Calculated properties

Formula, Space group, Case, Method, Workfunction [eV]
CaPd3V4O12, "Im-3, No. 204", "(211) surface plane, outermost layer O, subsurface PdV (out of CaPdV2) and O", r²SCAN, 5.33